Simulation summary

Ta$_4$ReTe$_{10}$ (Cm) (+1% biaxial strain in the (001) plane) was studied in r2SCAN, where its electronic density of states near the Fermi level (within about 0.4 eV) equals 0.472 states/eV per atom.